DFT results

DFT-r2SCAN gives SrNiRuGe$_{2}$ (I$\bar{4}$m2) (biaxial ε$_{∥}$ = -3%, (001) plane) a lattice strain Δd/d$_{0}$ of the (001) planes of 4.867 %.
DFT-r2SCAN predicts that Nb$_{3}$Au$_{2}$ (I4/mmm) (biaxial ε$_{∥}$ = +1.2%, (001) plane) has a lattice strain Δd/d$_{0}$ of the (001) planes of -1.098 %.
DFT-r2SCAN gives HgTe (P4$_{2}$/mnm) (biaxial ε$_{∥}$ = +1%, (001) plane) a lattice strain Δd/d$_{0}$ of the (001) planes of -0.869 %.
DFT-r2SCAN gives stannite Cu$_{2}$HgSnS$_{4}$ (biaxial ε$_{∥}$ = +1.5%, (001) plane) a lattice strain Δd/d$_{0}$ of the (001) planes of -2.013 %.